At the rev-vdW-DF2 level, Cu(110) with one Cu atom 2.5 Å below the surface replaced by W (remark: this method missed its lab check on pure metals) shows an energy to replace one copper atom with tungsten using the elemental solids as reservoirs of 2.04 eV and a segregation energy relative to the equivalent site 3.7 Å below the surface (negative if this site is favored) of -0.01 eV.